DFT results

Calculations on KYBiTaO6 (P4mm) with PBE yield a mean electron effective mass of 0.47 electron masses. With r2SCAN, we obtain for CsI (Fm-3m) (+3% biaxial strain in the (001) plane, other dimensions held) a mean electron effective mass of 0.37 electron masses. In the lab, unstrained CsI (CsCl type, Pm-3m) shows an electron mass of 0.42 m_e (band mass, not polaron mass). Calculations on InGaO3 (P63/mmc) (+1.6% biaxial strain in the (0001) plane) with PBE yield a mean electron effective mass of 0.17 electron masses. With PBE, we obtain for PbCdTe2 (P3m1) a mean electron effective mass of 0.33 electron masses. Calculations on monoclinic Li2 Nb1 O6 Ta1 (C2) with PBE (remark: doubtful) yield a mean electron effective mass of 4.15 electron masses. With PBE, we obtain for β-silicon carbide (+1.2% shear strain between [001] and [110]) (remark: doubtful) a mean electron effective mass of 0.29 electron masses. Experiment gives unstrained SiC (zincblende, F-43m) an electron mass of 0.31 m_e. Calculations on orthorhombic Al3 As3 In1 Sb1 (Ima2) with PBE yield a mean electron effective mass of 0.09 electron masses. With PBEsol, we obtain for monoclinic Ga1 In1 N2 (Cm) (-1.5% biaxial strain in the (010) plane) a mean electron effective mass of 0.08 electron masses.